Computed values

Crystal, Symmetry, Case, Method, Electron work function [eV]
GdNi2Zn3, P6/mmm, (30-31) surface, r2SCAN, 3.8
TiRh2Be, Fm-3m, (211) surface, r2SCAN, 4.1
NbSe3, P21/m, (101) surface, r2SCAN+rVV10, 4.8
Chevrel phase CaMo6S8, -, (11-20) surface, r2SCAN, 5.3
Heusler Ni2NbGa, -, "(110) surface, spin polarization neglected", PBEsol, 4.4
BaSrAuSi3, Fmmm, (012) surface, r2SCAN, 3.2
Sc12Cu5In, Immm, (011) surface, r2SCAN, 3.8
Hf3ZnN, Cmcm, (010) surface, r2SCAN, 4.5